DFT results

MnRh (110) (space group Pm-3m, no. 221), 4.2 Å slab by PBEsol => mean distance to the closest neighbouring atom 2.545 angstrom, slab thickness between the outermost nuclei 2.321 angstrom, closest atom–atom distance 2.545 angstrom
ordered MgSn0.5Si0.5N2 (space group I-4, no. 82) by HSE06@PBE => calculated lowest direct bandgap 3.513 eV
reidite-type hafnium(IV) silicate (001), 10.5 Å slab by PBEsol (remark: doubtful: it includes the strain energy of another functional's geometry) => specific surface energy 1.18 J m⁻²
Al2GaP2As (space group P3m1), (11-20) surface, 7.8 Å film by PBEsol+D3(BJ) => VBM depth below vacuum 5.41 eV